Q: What does DFT-LDA give for a SnIrBaGe(100) slab in P4/nmm, #129 (4.2 Å thick film) (remark: doubtful)?
A: The near-Fermi-level density of states (DOS, window half-width ≈ 0.2 eV) is 0.494 states/eV per atom.

Task: estimate the MS-PBEl result for an In6La(100) slab in P4/nbm, #125 (9.8 Å thick film) (remark: doubtful).
Answer: near-Fermi-level density of states (DOS, window half-width ≈ 0.2 eV) 0.535 states/eV per atom

Task: estimate the TM result for a (100) surface slab of AuPdLaGe2 (~9 Å thick, indexed on the ordered crystal's axes).
Answer: near-Fermi-level density of states (DOS, window half-width ≈ 0.2 eV) 0.634 states/eV per atom

Q: What does r²SCAN+D3(BJ)+SOC give for a BiAuPtBaSb(010) slab in P21/m, #11 (9.6 Å thick film)?
A: The near-Fermi-level density of states (DOS, window half-width ≈ 0.2 eV) is 0.412 states/eV per atom.